Calculated properties

| Formula | Symmetry | System | Method | Remark | ²⁷Al Fermi contact coupling A_iso [MHz] | b(²⁷Al) = (A_∥ − A_iso)/2 [MHz] |
|---|---|---|---|---|---|---|
| alpha-aluminium oxide | - | Mg-Cu pair (Mg_Al–Cuᵢ), charge -1, spin 1/2, about C3 symmetry, nucleus: Al with 3 O at 1.79 Å and 1 Cu at 2.12 Å, with the most spin | HSE06 hybrid DFT | this charge is never the stable one; the isotropic part lacks core polarization | 1246 | 34.8 |
| wurtzite AlN | P63mc | Mg on Al's site next to Mg on Al's site, charge +1, spin 3/2, about C1 symmetry, nucleus: Al with 4 N at 1.86 to 1.91 Å, 3.74 Å from the atom with the most spin | r2SCAN on HSE06 geometries | the isotropic part lacks core polarization | -9.01 | 0.49 |